First-principles data

compound	space group	theory	remark	bulk modulus B_0 [GPa]
Au3 Ca1 Sn3	P2_1/m, no. 11	PET-MAD-S 1.6 (machine-learned potential)	-	50
Bi1 Hf2 Sb5	Cm, no. 8	PET-OMat-S (machine-learned potential)	-	72
Fe1 Ir2 Rh1	Pmm2, no. 25	DFT-PBEsol	not the ground state	279
As1 Cu1 In4 Li1 P1 S4	Pmn2_1, no. 31	PET-OMat-S (machine-learned potential)	-	50
Pd2 Sc2 Sn1	R-3m, no. 166	DFT-PBEsol	-	113
Ti2NbNi3Cu3Al3	Imm2	MACE-MPA-0 (machine-learned potential)	-	158
Co3 Ge2 Ru5 Si6	P4mm, no. 99	MACE-MPA-0 (machine-learned potential)	-	267
Pt5 Te1	C2/m, no. 12	DFT-r2SCAN	-	214
Cd4HgS2Se3	R3m	DFT-PBEsol	-	55
Cr2 N2 Ti1 W1	P4mm, no. 99	DFT-PBEsol	-	318
Fe1 P1 Re1	Pnma, no. 62	DFT-PBEsol	-	318
Ca1 Hf1 Ni2	P4/mmm, no. 123	SevenNet-0 (machine-learned potential)	-	70
melilite-type Sr2CdGe2OS6	-	DFT-PBEsol	-	44
C16 Ca1 La3 Y4	I4mm, no. 107	PET-OMAD-S (machine-learned potential)	-	104
Al2 Ge1 Sn1 Sr3	Imm2, no. 44	SevenNet-0 (machine-learned potential)	-	32
Au1 Ba1 Cu2 Pt2	Cccm, no. 66	DFT-r2SCAN	-	113
Br1 F2 K3	Immm, no. 71	PET-MAD-S 1.6 (machine-learned potential)	-	24
Fe3 Mn1 Pd1 Pt1	Pmm2, no. 25	PET-OMat-S (machine-learned potential)	doubtful: the cell is unstable against strain in DFT	254
Mn1 Ni6 Pt5	Cmmm, no. 65	DFT-r2SCAN	doubtful	216
Mg2HgZnS4	I-42m	PET-OMat-S+D3(BJ) (machine-learned potential)	-	62
Ru5 V3	Pbam, no. 55	DFT-PBEsol	-	287
Ag2 As6 Si3 Sn1	P1, no. 1	DFT-PBEsol	-	65
Al6 B2 C1 In3	C2/m, no. 12	DFT-r2SCAN	-	71
Hf2 N2 Ti1	C2/m, no. 12	DFT-r2SCAN	-	218
Ta3NbW8	Cm	PET-OMAD-S (machine-learned potential)	-	250
F6 Na1 Re1	Fm-3m, no. 225	DFT-PBEsol	-	22
Ca4 In2 Pd1 Pt3	P1, no. 1	DFT-r2SCAN	-	74
Au1 Hf2 Pt3 Zr2	I4mm, no. 107	DFT-PBEsol	-	152
In1 Se2	C2/m, no. 12	r²SCAN+D3(BJ)	-	33
Ag2 Ga2 Se1 Te3	Fmm2, no. 42	PET-MAD-S 1.6 (machine-learned potential)	-	47
C6 Hf1 Ta4 V3	P1, no. 1	SevenNet-l3i5 (machine-learned potential)	-	232
Cs1 F6 Li1 Ti1	P312, no. 149	PET-MAD-S 1.6 (machine-learned potential)	-	28